Computed values

In3As2Sb in #44 by HISS -> calculated smallest direct gap 0.469 eV
HfSiO4 in I41/amd, +2% biaxial strain in the (110) plane, other dimensions held by HSE06 -> mean distance to the nearest neighbour 1.724 Å, shortest distance from O to its first shell of neighbours 1.639 Å, longest distance from O to its first shell of neighbours 1.639 Å